DFT results

Within MACE-MPA-0 (machine-learned potential), In4Bi in P-3m1, trigonal is found to have an atomic volume of 28.8 Å3/atom. TiPtIn in P63/mmc, hexagonal was studied in HSE, where its average DOS within approximately ±0.4 eV of the Fermi level equals 0.428 states/eV per atom. Fe3Al in Pm-3n, cubic was studied in GGA-PBEsol, where its atomic volume equals 11.6 Å3/atom. Within GGA-PBEsol, Mo3MnSn2C2 in P3m1, trigonal is found to have an atomic volume of 13.8 Å3/atom.